At the rev-vdW-DF2 level, the reaction POF3* → PF3* + O* on Ir(111) precovered with 2.9 PF3 per nm² (1.03 nm² cell) shows a length of the breaking O-P bond in the transition state of 2.16 angstrom, a modulus of the imaginary harmonic frequency of the transition structure on a rigid slab of 195 cm-1, a q_Bader(ads) at the TS of -0.62 e and a ΔZPE‡ (forward) of -0.02 eV.
According to rev-vdW-DF2, the reaction PF2O* → PF2* + O* on Co(0001) has a length of the breaking O-P bond in the transition state of 2.12 angstrom, a modulus of the imaginary harmonic frequency of the transition structure on a rigid slab of 223 cm-1, a q_Bader(ads) at the TS of -0.87 e and a ΔZPE‡ (forward) of -0.05 eV.
At the rev-vdW-DF2 level, the reaction POF3* → PF3* + O* on Rh(211) shows a length of the breaking O-P bond in the transition state of 2.12 angstrom, a modulus of the imaginary harmonic frequency of the transition structure on a rigid slab of 191 cm-1, a q_Bader(ads) at the TS of -0.67 e and a ΔZPE‡ (forward) of -0.02 eV.
According to rev-vdW-DF2, PO* → O* + P* on Si-terminated Mo3Si(110) (remark: the saddle has no imaginary mode on a rigid slab) has a length of the breaking O-P bond in the transition state of 1.92 angstrom, a q_Bader(ads) at the TS of -1.44 e and a ΔZPE‡ (forward) of -0.03 eV.